First-principles data

[LAK on r2SCAN geometries] amorphous InGaZnO4 (cooled at 3 K/ps), O atom (bonded to 2 In and 1 Ga; 3.72 Å from the defect) at an O vacancy (charge +2; the missing O was bonded to 1 In, 1 Ga and 2 Zn; nearest metals Zn at 2.1 Å, In at 2.2 Å, Zn at 2.3 Å, Ga at 2.6 Å and Ga at 3.6 Å) (remark: such values missed their lab check; a learned potential made the glass; includes a lasting rearrangement of the glass): ¹⁷O quadrupole coupling C_Q (eQV_zz/h) = 4.72 MHz
[r²SCAN] a-InGaO (In:Ga = 1:2), O atom (bonded to 2 In and 1 Ga; 3.65 Å from the defect) at interstitial H (charge -1; as H on metal; nearest metals In at 1.8 Å, In at 2.0 Å, Ga at 2.8 Å, In at 3.0 Å and In at 3.6 Å) (remark: such values missed their lab check; a learned potential made the glass; usually not the lowest form at this charge; includes a lasting rearrangement of the glass): ¹⁷O quadrupole coupling C_Q (eQV_zz/h) = 4.57 MHz, electric field gradient asymmetry parameter = 0.53
[LAK on r2SCAN geometries] amorphous In-Ga oxide (In:Ga = 1:1), O atom (bonded to 2 In and 2 Ga; 3.56 Å from the defect) at interstitial H (charge -1; as a hydroxyl; nearest metals Ga at 2.4 Å, Ga at 2.4 Å, Ga at 2.6 Å, In at 2.9 Å and In at 3.1 Å) (remark: such values missed their lab check; a learned potential made the glass; it may ionize in a larger cell; metals trap two of the electrons, and in HSE06 such forms are almost never as stable as charge +1; includes a lasting rearrangement of the glass): ¹⁷O quadrupole coupling C_Q (eQV_zz/h) = 3.78 MHz
[HSE06 on r2SCAN geometries] a-InGaO (In:Ga = 3:1), O atom (bonded to 4 In; 3.67 Å from the defect) at an O vacancy holding one H (charge +1; as H on metal; the missing O was bonded to 3 In and 1 Ga; nearest metals In at 2.0 Å, In at 2.2 Å, In at 2.3 Å, Ga at 2.9 Å and In at 3.7 Å) (remark: such values missed their lab check; a learned potential made the glass; the sign means little, as η is near 1): ¹⁷O quadrupole coupling C_Q (eQV_zz/h) = -1.83 MHz